Simulation summary

GGA-PBEsol gives CoPt$_{2}$Ni (No. 12) a magnetic moment per atom of 0.9 μ_B/atom.